formula	symmetry	theory	remark	energy of mixing ΔE_mix (reference states: Li₂AlGaTe₄ and Li₂AlGaSe₄, both in space group Pc) [meV/atom]
ordered LiAl₀.₅Ga₀.₅Te₀.₅Se₁.₅	P1	HSE06 hybrid DFT	doubtful: it includes the strain energy of another functional's geometry	10.22